First-principles data

[r2SCAN meta-GGA] La2ZnSi3 (lanthanum zinc silicide) (P-6m2): width of the hyperbolic frequency range = 0.00 eV, mean ε2 over 800–2500 nm (interband only, no Drude term) = 38